Computed values

Compound  Space group  Case  Theory  Remark  Surface energy γ [J m-2]
Ag2S  P212121  (201) surface  DFT (r2SCAN)  -  0.41
SnGe2Si  I-42d  (001) surface  DFT (r2SCAN)  may be polar  0.99
VO2F (vanadium dioxide fluoride)  Pcca  (010) surface  r²SCAN+rVV10  -  0.22
ScTaGe  P-62m  (0001) surface  DFT (r2SCAN)  -  1.94
Zr5Si2C2N6  R-3m  (10-11) surface  DFT (r2SCAN)  -  2.27
TlPr23As8O48  P1  (10-1) surface  DFT (r2SCAN)  -  0.69
Pm2Zr2O7  P21  (001) surface  DFT (r2SCAN)  -  1.53
Na4Pd7Ga6  Im-3m  (211) surface  DFT (r2SCAN)  -  0.82
Ba2PbO4  Cmce  (001) surface  DFT (r2SCAN)  -  0.76
Th2NiN  Cmcm  (110) surface, no spin  DFT-LDA  -  1.37
CdBe3Te4  P-43m  (100) surface  r²SCAN+rVV10  -  0.61
PbLa2Sb2Te2Se  P4/nmm  (001) surface  DFT (PBEsol)  -  0.19
Sr3Ca3RhPd2  P-6  (11-20) surface  DFT (r2SCAN)  -  0.59
Sc2B3C  P6/mmm  (21-31) surface  DFT (r2SCAN)  -  2.58
Li2CuGeS4  I-42m  (112) surface  DFT (r2SCAN)  -  0.28
AuVO3  Pbcm  (100) surface  DFT (r2SCAN)  -  0.05